Calculated properties

At the r2SCAN+rVV10 level, single Ag atom on free-standing monolayer 1H-WSe2 with a V_WSe3 vacancy complex (one W and three neighbouring Se, cut from the upper face) (where it lands from below) shows a QB(Ag) of 0.12 e, a Hirshfeld atomic spin moment, Ag of 0.02 Bohr magnetons, a N↑ − N↓ of 1 Bohr magnetons, a minimum Ag–W separation of 2.77 Å and a minimum Ag–Se separation of 2.79 Å.
According to r2SCAN+rVV10, one Ag atom on a perfect, vacancy-free 1H-MoSe2 ML sheet (freestanding) (where it lands) has a QB(Ag) of 0.19 e, a Hirshfeld atomic spin moment, Ag of 0.44 Bohr magnetons, a N↑ − N↓ of 1 Bohr magnetons and a minimum Ag–Se separation of 2.82 Å.
According to r2SCAN, Ag diffusing by the vacancy mechanism in titanium disilicide (TiSi2) (Fddd) (on Si's site, paired with a vacancy of Si, axes a < b < c) has a Bader atomic charge of silver in the transition-state configuration of -0.58 e, a transition-state silver magnetic moment of 0.0 Bohr magnetons, a relaxation volume at the saddle point of 10.2 Å³, a shortest Ag-Si interatomic distance at the saddle point of 2.56 Å and a shortest Ag-Ti interatomic distance at the saddle point of 2.66 Å.
According to r2SCAN, an extra Ag atom in amorphous Ta4N5 (relaxed from the largest voids, mean over sites) (remark: a learned potential made the glass) has a net Bader charge on Ag at the saddle point of the lowest-barrier jump of 0.14 e, a Bader volume of Ag at the saddle point of the lowest-barrier hop of 17.8 Å³, an Ag magnetic moment at the saddle point of the easiest hop of 0.0 Bohr magnetons and a shortest interatomic distance to Ag at the saddle point of the minimum-barrier jump of 2.18 Å.
At the r2SCAN level, Ag on the Al site in scandium trialuminide (Al3Sc) (Pm-3m) shows a net Bader charge of silver of -1.29 e, an atomic magnetic moment of silver of 0.0 Bohr magnetons, a defect relaxation volume of 2.3 Å³, a nearest Ag–Al separation of 2.86 Å and a nearest Ag–Sc separation of 2.95 Å.
According to r2SCAN, Ag diffusing by the vacancy mechanism in tungsten semicarbide (W2C) (P-31m) (on W's site, paired with a vacancy of W) has a Bader atomic charge of silver in the transition-state configuration of -0.08 e, a transition-state silver magnetic moment of 0.0 Bohr magnetons, a relaxation volume at the saddle point of -1.2 Å³, a shortest Ag-C interatomic distance at the saddle point of 2.26 Å and a shortest Ag-W interatomic distance at the saddle point of 2.69 Å.
At the r2SCAN+rVV10 level, 1H-WS2 monolayer, free-standing, with one top-side S point vacancy and one Ag atom (where it lands from above) shows a QB(Ag) of 0.13 e, a Hirshfeld atomic spin moment, Ag of 0.08 Bohr magnetons, a N↑ − N↓ of 1 Bohr magnetons and a minimum Ag–W separation of 2.78 Å.
According to r2SCAN, Ag on the Zr site in zirconium mononitride (ZrN) (Fm-3m) has a net Bader charge of silver of 0.45 e, an atomic magnetic moment of silver of 0.0 Bohr magnetons, a defect relaxation volume of 2.5 Å³ and a nearest Ag–N separation of 2.42 Å.
According to r2SCAN, Ag diffusing by the vacancy mechanism in iridium (Ir) (Fm-3m) (on Ir's site, paired with a vacancy of Ir) has a Bader charge of Ag in the lowest-energy configuration of 0.19 e, a magnetic moment of Ag in the lowest-energy state of 0.0 Bohr magnetons, a relaxation volume in the lowest-energy state of -2.8 Å³ and a shortest Ag-Ir distance in the lowest-energy state of 2.71 Å.
At the r2SCAN level, Ag diffusing by the vacancy mechanism in titanium monocarbide (TiC) (Fm-3m) (on C's site, paired with a vacancy of C) shows a Bader atomic charge of silver in the transition-state configuration of -0.49 e, a transition-state silver magnetic moment of 0.0 Bohr magnetons, a relaxation volume at the saddle point of 20.7 Å³, a shortest Ag-C interatomic distance at the saddle point of 2.27 Å and a shortest Ag-Ti interatomic distance at the saddle point of 2.41 Å.
At the r2SCAN level, interstitial Ag diffusion in Ti2CN (I41/amd) (an ordered alloy) shows a Bader atomic charge of silver in the transition-state configuration of 0.16 e, a transition-state silver magnetic moment of 0.0 Bohr magnetons, a relaxation volume at the saddle point of 26.8 Å³, a shortest Ag-N interatomic distance at the saddle point of 1.92 Å, a shortest Ag-C interatomic distance at the saddle point of 1.97 Å and a shortest Ag-Ti interatomic distance at the saddle point of 2.15 Å.
According to r2SCAN, Ag-for-Ti substitution in amorphous Ti42Si8N50 (mean over sites) (remark: a learned potential made the glass) has a QB(Ag) of 0.21 e, a volume assigned to silver by Bader partitioning of the charge density of 17.2 Å³, a local moment on the Ag atom of 0.0 Bohr magnetons and a dNN of Ag of 2.24 Å.